Computed values

crystal & symmetry & case & method & result \\
\hline
Hf$_{3}$Cr$_{2}$Al$_{3}$ & P6$_{3}$/mcm & - & MACE-MPA-0 (machine-learned potential) & frequency of the lowest Γ-point optical mode (negative values denote imaginary frequencies) -65.69 cm^-1 \\
ordered Zr$_{0.5}$Ti$_{0.5}$Ge & Amm2 & +2% (001) biaxial strain, out-of-plane dimension fixed & DFT-LDA & DOS within ~0.2 eV of E$_{F}$ 0.459 states/eV per atom; E$_{strained}$ − E$_{unstrained}$ 13.05 meV/atom; avg. in-plane stress (+ = tension) 6.484 GPa \\
In2AlGaS6 & P-6m2 & - & DFT (PBEsol) & CBM effective mass 0.09 mₑ \\
Y$_{2}$MgP$_{2}$Br$_{2}$ & R3m & - & DFT-LDA & CBM effective mass 0.34 mₑ \\